Calculated properties

Calculations on an atomically thin sheet of SnO with DFT-PBEsol yield an IP of 5.46 eV.
Calculations on NbMoN₂ (space group Pmm2, No. 25) with DFT-PBE yield an electronic density of states near the Fermi level (within about 0.2 eV) of 0.410 states/eV per atom and an average Fermi velocity of 4.403 10⁵ m/s.
With DFT-PBEsol, we obtain for MnCoS₂ (space group R-3m, No. 166) (ε_[0001] = +2%, uniaxial) an average transverse strain of -0.608 %.
With DFT-PBEsol, we obtain for Mn₆SnGeC₂ (space group P4/mmm, No. 123) (-4.5% equibiaxial strain in (001)) a strain perpendicular to the (001) plane of 2.564 %.
With MACE-MPA-0 (machine-learned potential), we obtain for Sc₃GaAlN₅ (space group R3m, No. 160) (remark: without LO-TO splitting) a highest-frequency Γ mode without LO–TO splitting of 662 1/cm.
Calculations on VFeO₃ (space group R32, No. 155) with DFT-PBEsol yield a calculated band gap of 0.00 eV.
With DFT-PBE, we obtain for WMoN₂ (space group P3m1, No. 156) (-0.8% equibiaxial strain in (0001)) an electronic density of states near the Fermi level (within about 0.2 eV) of 0.351 states/eV per atom, a strain energy of 3.446 meV atom⁻¹ and an average in-plane stress (tensile positive) of -6.146 GPa.
Calculations on CuO (space group P63mc) with DFT-PBE (remark: doubtful) yield a net magnetization of 0.11 μB/atom.
With LAK, we obtain for Mn₃SO₆ (space group R3, No. 146) a net magnetization of 0.50 μB/atom.
With DFT-PBE, we obtain for Sr₂OsO₂S₂ (space group Imm2, No. 44) an electronic density of states near the Fermi level (within about 0.2 eV) of 0.370 states/eV per atom.
With GFN1-xTB (tight binding), we obtain for Nb2CrSe4 (space group C2/m) (+2% uniaxial strain along [100], other dimensions held) an electronic density of states near the Fermi level (within about 0.2 eV) of 1.776 states/eV per atom, a strain energy of 3.351 meV atom⁻¹ and an axial stress under uniaxial loading (tensile positive) of 2.780 GPa.
With DFT-PBEsol, we obtain for SrFeO2 (space group P4/mmm) (+1.6% biaxial strain in the (001) plane) a net magnetization of 0.78 μB/atom.